Simulation summary

A dilute O solute on C's site in Y2C3 [I-43d] was studied in r2SCAN, where its heat of solution ΔH_sol at the solubility limit equals 3.03 eV, its relaxation volume ΔV_rel equals -1.5 Å³ per solute atom and its strongest solute–vacancy binding energy among neighboring sites equals 2.43 eV.
Interstitial La in La2WO6 [Pmn21] was studied in DD-RSH-CAM (remark: further charges may be stable), where its (3+/2+) charge transition level above the VBM equals 4.04 eV, its (3+/2+) charge transition level below the CBM equals 1.57 eV, its (2+/1+) charge transition level above the VBM equals 5.20 eV and its (2+/1+) charge transition level below the CBM equals 0.41 eV.